First-principles data

With one-shot HSE06 on r2SCAN+rVV10 orbitals and geometries, we obtain for a Pca2_1 ZrO2 (001) slab in vacuum (6 cation layers) (polarization along c, 1 OH⁻ adsorbed on the positive surface and 1 H⁺ on the negative surface per 27 Å² cell) (remark: not checked against measurements) a surface formation energy (mean of both faces, relative to the crystal and free H2O at 0 K) of 1.18 J m⁻², a total energy referenced to the bulk monoclinic (P21/c) crystal and isolated H2O molecules at T = 0 K of 388.9 meV per cation and a bulk energy difference ΔE, parent phase minus monoclinic (P21/c) phase of 62.4 meV per cation.

Calculations on polar orthorhombic (Pca21) Hf0.5Zr0.5O2 with Ca on 6.25% of the cation sites and compensating vacancies on 3.12% of the O sites (zero stress, single Hf15Zr15Ca2O62 SQS, single domain, axis 1 ∥ long axis, axis 3 ∥ P (fluorite reference)) with DFT (PBEsol) (remark: not checked against measurements) yield a 33 component of the piezoelectric stress tensor e of -1.10 C/m2, a 31 component of the piezoelectric stress tensor e of -0.89 C/m2, a 32 component of the piezoelectric stress tensor e of -1.47 C/m2, a 15 component of the piezoelectric stress tensor e of -0.15 C/m2 and a 24 component of the piezoelectric stress tensor e of 0.63 C/m2.

Calculations on zinc- and silicon-codoped wurtzite Al0.75Sc0.25N, with 2.08% and 2.08% of cation sites occupied, respectively (zero pressure, one Al34Sc12SiZnN48 SQS) with r2SCAN+rVV10 yield an effective coordination of Al atoms of 4.0, an average bond length of Al of 1.900 Å, an effective coordination of Sc atoms of 4.0, an average bond length of Sc of 2.071 Å, an effective coordination of Zn atoms of 4.0 and an average bond length of Zn of 2.038 Å.

Calculations on the gas-phase protolysis InF3 + HCOOH → In(HCOO)F2 + HF with transition-state theory with Eckart tunneling on PW6B95-D3(BJ)//ωB97X-D3(BJ) (remark: the same calculation in ωB97M-V missed its lab check on rates; in ωB97M-V at 300 °C it's limited by collisions, so only an upper bound; overstated, as the saddle lies below the reactants) yield a common logarithm of the high-pressure limiting rate coefficient in cm³ molecule⁻¹ s⁻¹ at 100 °C of -9.4, a common logarithm of the high-pressure limiting rate coefficient in cm³ molecule⁻¹ s⁻¹ at 200 °C of -9.4, a common logarithm of the high-pressure limiting rate coefficient in cm³ molecule⁻¹ s⁻¹ at 300 °C of -9.3 and a common logarithm of the high-pressure limiting rate coefficient in cm³ molecule⁻¹ s⁻¹ at 400 °C of -9.3.